Simulation summary

compound; symmetry; system; method; remark; result
trigonal K2TiN2; No. 164; -; LDA; -; "density of states within about 0.2 eV of the Fermi level 0.412 states/eV per atom; shear modulus (Hill average) 16.64 GPa; Young's modulus (Hill average) 43.96 GPa; elastic constant C11 161.8 GPa; elastic constant C12 45.99 GPa; elastic constant C13 4.30 GPa"
Ba2OHI; P-1; P-1 order with 57% unlike pairs; PBEsol; doubtful: it relaxed to a cell whose proportions differ from the given one's by over 8%; formation energy -1.85 eV/atom
W2Ru3Ni; Cm; +2.4% biaxial strain in the (100) plane; PBEsol; -; "density of states within about 0.2 eV of the Fermi level 1.093 states/eV per atom; energy relative to the unstrained cell 22.08 meV/atom; mean in-plane stress, positive in tension 10.46 GPa"
tetragonal NaBaCdSb; No. 129; -; r2SCAN; -; volume 33.3 Å³/atom
tetragonal NaClF; No. 139; -; SCAN; doubtful: it includes the strain energy of another functional's geometry; formation energy -1.95 eV/atom
rhombohedral AgMnSe2; No. 160; -; r2SCAN+SOC; -; magnetic moment 1.00 μB/atom
orthorhombic ScHSSe; No. 36; +2% biaxial strain in the (010) plane; rev-vdW-DF2; -; calculated smallest direct gap 1.377 eV
orthorhombic V5B6; No. 65; +2.4% biaxial strain in the (001) plane; PBEsol; -; volume 8.8 Å³/atom